DFT results

DFT-r2SCAN predicts that BaSr₂MoSe₆ (P2) has a density of 4.92 g/cm³, a formation energy with respect to competing phases of 100 meV per atom and a cohesive energy (E_coh) of 4.20 eV atom⁻¹.